{"compound": "V2RhC", "space_group": "R3m", "system": "(11-20) surface, 8.5 Å film", "method": "GGA-PBEsol", "surface energy [J/m2]": 3.2}
{"compound": "La2RuPt3P4", "space_group": "#115", "system": "neutral La monovacancy (V_La), 30-atom cell, from the pure elements", "method": "GGA-PBEsol", "formation energy [eV]": 4.6}
{"compound": "Hf3Rh2NiGa2Al", "space_group": "#8", "system": "neutral interstitial N atom (N_i), 27-atom cell", "method": "HSE", "density of states within about 0.4 eV of the Fermi level [states/eV per atom]": 0.369}
{"compound": "Pt4S5Te3", "space_group": "Pm", "system": "sheet, 1 layer", "method": "DFT-LDA", "remark": "doubtful", "ionization potential [eV]": 5.1}
{"compound": "CrGaSe3", "space_group": "P21/m", "system": "sheet, 1 layer", "method": "HSE", "ionization potential [eV]": 6.0}
{"compound": "V2Se3", "space_group": "#8", "system": "(010) surface plane, 15.5 Å film", "method": "GGA-PBEsol", "magnetic moment [μB/atom]": 0.1}
{"compound": "Y3SeS2", "space_group": "#164", "system": "neutral S self-interstitial (S_i), 24-atom cell", "method": "HSE12", "density of states within about 0.4 eV of the Fermi level [states/eV per atom]": 0.343}
{"compound": "Li2BaSrBi2", "space_group": "#164", "system": "(11-20) surface plane, 4.9 Å film", "method": "HSE", "mean distance to the nearest neighbour [Å]": 2.953, "distance between the film's outermost nuclei [Å]": 2.772, "shortest distance between two atoms [Å]": 2.796}
{"compound": "La2Zn4SnGe3", "space_group": "C222", "method": "r²SCAN", "density of states within about 0.4 eV of the Fermi level [states/eV per atom]": 0.364}
{"compound": "BaSrSH2", "space_group": "#12", "method": "GGA-PBEsol", "bulk modulus [GPa]": 40}
{"compound": "Ba4Rh2Ag", "space_group": "#122", "system": "In replacing Ag (In_Ag), 1 in 4", "method": "GGA-PBEsol", "remark": "doubtful", "substitution energy [eV]": 0.2}
{"compound": "Mn2CoAl", "space_group": "#216", "method": "PBEsol+DMFT", "largest lasting moment of a d shell in the paramagnet [μB]": 3.166, "largest instantaneous moment of a d shell [μB]": 3.420}
{"compound": "LiNbFeSn", "space_group": "#216", "system": "neutral Sn on the Fe site (Sn_Fe), 32-atom cell", "method": "r²SCAN", "remark": "doubtful: the moment doesn't fit the electron count, so bands are partly filled on this k-mesh", "net spin moment of the cell [μB]": 4.519, "largest spin moment on one atom [μB]": 1.427}
{"compound": "TmAu2", "space_group": "#139", "method": "r²SCAN", "magnetic moment [μB/atom]": 0.5}
{"compound": "Bi3Te2Se2", "space_group": "#12", "method": "GGA-PBEsol", "density of states within about 0.4 eV of the Fermi level [states/eV per atom]": 0.369, "shear modulus (Hill average) [GPa]": 10.57, "Young's modulus (Hill average) [GPa]": 28.51, "Poisson's ratio (Hill average)": 0.349}
{"compound": "ZrNbGe2Sb2", "space_group": "#99", "system": "neutral interstitial C atom (C_i), 24-atom cell, from the pure elements", "method": "PET-MAD-S 1.6 (machine-learned potential)", "formation energy [eV]": 1.9}